First-principles data

F-43m 3C-SiC with 1.56% V occupancy of the Si site (7.6×10²⁰ cm⁻³), periodic dopant array, charge state q = 0, cell fixed to the undoped r2SCAN lattice, local symmetry -42m, no SOC | DFT-r2SCAN (remark: not checked against measurements; another form is close in energy, and other methods may prefer it) | calculated mean energy of the majority-spin V d level in the gap (above the valence band edge) 1.22 eV | calculated bottom of the majority-spin V d level in the gap (above the valence band edge) 1.15 eV | calculated top of the majority-spin V d level in the gap (above the valence band edge) 1.28 eV | filling of the majority-spin V d level in the gap 100 % | share on V of the majority-spin V d level in the gap 82 %